Task: estimate the DFT-PBEsol result for Pb5S2Se2Te in R3m (remark: doubtful: the gap is so narrow that the bands may be inverted).
Answer: CBM effective mass 0.11 mₑ